Calculated properties

DFT (r2SCAN) gives Mg2Al3MoS8 in R-3m a nearest-neighbour bond length d(Al–S) of 2.43 Å, a nearest-neighbour bond length d(Mg–S) of 2.43 Å and a nearest-neighbour bond length d(Mo–S) of 2.50 Å. DFT (r2SCAN) gives YSc<sub>6</sub>Zr<sub>2</sub> in P-6m2 a nearest-neighbour Sc–Sc distance of 3.05 Å, a nearest-neighbour bond length d(Sc–Zr) of 3.15 Å and a nearest-neighbour Y–Y distance of 3.32 Å. DFT (r2SCAN) predicts that Mg<sub>4</sub>Pd<sub>2</sub>PtAu in R-3m has a nearest-neighbour bond length d(Mg–Pd) of 2.71 Å, a nearest-neighbour bond length d(Mg–Pt) of 2.71 Å and a nearest-neighbour bond length d(Mg–Au) of 2.77 Å. DFT (r2SCAN) predicts that K3Y2RhO6 in C2/m has a nearest-neighbour bond length d(Rh–O) of 2.16 Å, a nearest-neighbour bond length d(Y–O) of 2.28 Å and a nearest-neighbour bond length d(K–O) of 2.67 Å. r2SCAN+rVV10 gives Tl<sub>5</sub>ICl<sub>4</sub> in C2/m a nearest-neighbour bond length d(Tl–Cl) of 3.07 Å and a nearest-neighbour bond length d(Tl–I) of 3.43 Å. DFT (r2SCAN) gives SrYb(OH)2Cl2 in P3m1 a nearest-neighbour bond length d(O–H) of 0.97 Å, a nearest-neighbour bond length d(Yb–O) of 2.39 Å, a nearest-neighbour bond length d(Sr–O) of 2.43 Å and a nearest-neighbour bond length d(H–Cl) of 2.71 Å. DFT (r2SCAN) gives ZrMnSi<sub>2</sub> in Immm a nearest-neighbour Si–Si distance of 2.35 Å, a nearest-neighbour bond length d(Mn–Si) of 2.38 Å and a nearest-neighbour bond length d(Zr–Si) of 2.73 Å. DFT (r2SCAN) gives Cu<sub>3</sub>FeCr<sub>8</sub>Se<sub>16</sub> in P-4m2 a nearest-neighbour bond length d(Cu–Se) of 2.38 Å, a nearest-neighbour bond length d(Fe–Se) of 2.39 Å and a nearest-neighbour bond length d(Cr–Se) of 2.49 Å.